Computed values

r2SCAN+rVV10 predicts that the reaction O-H* + (O)2Al(OiPr)* → (O)3Al* + iPrOH (later ligand exchange; following O-H* + AlMe2(OiPr) → O-AlMe(OiPr)* + CH4 and then O-H* + O-AlMe(OiPr)* → (O)2Al(OiPr)* + CH4; the grafted Al is bonded to two O and one OH of the surface) on hydroxylated α-Al2O3(0001), with 15.3 bridging OH per nm² (1.37 nm² cell) has a d(H–O) at the TS (bond formed) of 1.20 Å, a TS bond length of the O–H bond that is cleaved of 1.28 Å, a TS bond length of the Al–O bond that is cleaved of 1.85 Å and a lower bound on the imaginary frequency of the transition state of 1017 cm-1.
r2SCAN+rVV10 gives the reaction O-Si(OEt)3* + H2 → O-SiH(OEt)2* + EtOH (co-reactant's ligand exchange; following O-H* + Si(OEt)4 → O-Si(OEt)3* + EtOH; the grafted Si is bonded to one O of the surface) on low-cristobalite SiO2(101) carrying 4.9 single (Q³) SiOH groups per 100 Å² (1.63 nm² supercell) a TS bond length of the new H-O bond of 1.12 Å, a TS bond length of the new Si-H bond of 1.75 Å, a H-H distance at the transition state (a bond that the reaction breaks) of 1.15 Å, a TS bond length of the scissile Si-O bond of 1.76 Å and a lower bound on the imaginary frequency of the transition state of 1160 cm-1.
r2SCAN+rVV10 predicts that the reaction N-H* + Ti(OEt)4 → N-Ti(OEt)3* + EtOH (first ligand exchange) on β-Si3N4(0001) with 6.0 NH2 and 6.0 NH per nm² (1.50 nm² cell) has a TS bond length of the new H-O bond of 1.19 Å, a TS bond length of the new Ti-N bond of 2.06 Å, a TS bond length of the scissile N-H bond of 1.31 Å, a TS bond length of the scissile Ti-O bond of 2.21 Å and a lower bound on the imaginary frequency of the transition state of 902 cm-1.